* V2W (P6_3/mmc): r²SCAN lattice constant a 4.925 Å, length of lattice vector c 8.049 Å
* HgPo (P3121), Cu substituting for Hg, 1 in 12: r²SCAN lattice constant a 4.687 Å, length of lattice vector c 10.44 Å, avg. dopant–NN distance (4 neighbors) 2.715 Å, per-atom volume change ΔV/V_0 -3.903 %
* Pb2CdS3 (P-3m1): r²SCAN lattice constant a 4.098 Å, length of lattice vector c 10.06 Å
* In3Al5P8 (R3m), Ni substitutional on Al (site 4 of 5), substituted fraction x = 1/20: r²SCAN lattice constant a 3.979 Å, length of lattice vector c 78.07 Å, avg. dopant–NN distance (4 neighbors) 2.327 Å, per-atom volume change ΔV/V_0 -0.458 %
* cubic barium disilicide, Ga substitutional on Si, Ga doping level: 6.25%: r²SCAN lattice constant a 6.750 Å, per-atom volume change ΔV/V_0 0.618 %
* Zr3Ru4Ga (P4/mmm): r²SCAN lattice constant a 3.229 Å, length of lattice vector c 12.59 Å
* ZrTiFe2Ir2Al2 (P-4m2): r²SCAN lattice constant a 4.284 Å, length of lattice vector c 6.086 Å
* GaAl5As4Sb2 (P3m1), Pb substitutional on Al (site 2 of 5), substituted fraction x = 1/20: r²SCAN lattice constant a 4.152 Å, length of lattice vector c 20.45 Å, avg. dopant–NN distance (4 neighbors) 2.752 Å, per-atom volume change ΔV/V_0 1.770 %